AlH2F/Mo(110) adsorption system / optB88-vdW//rev-vdW-DF2 (remark: the same calculation in rev-vdW-DF2 missed its lab check; some starts fell apart, so it may be short-lived) / adsorption energy (negative if bound) -2.91 eV / formation energy (against Al(s), HF(g) and H2(g)) -3.58 eV